First-principles data

- BaFeGaSe4 [P1]: r²SCAN+rVV10 volume 28.1 Å³/atom
- ZnSn2Cl6 [R3]: rev-vdW-DF2 volume 26.4 Å³/atom
- ZnCoS2 [P3m1]: r²SCAN+rVV10 magnetic moment 0.00 μB/atom
- CNI [R3m]: HSE06+D3 volume 25.1 Å³/atom